When monoclinic Mo4Zr4SiGe3 (space group Pm) is calculated with r²SCAN+SOC, the density of states within about 0.4 eV of the Fermi level is 0.437 states/eV per atom.
When the point defect Ru_Al in tetragonal nickel aluminate (space group I4_1/amd) (1 in every 8 substituted) is calculated with r2SCAN (remark: doubtful: the reference from which the result counts may be unsound), the substitution energy is 4.74 eV.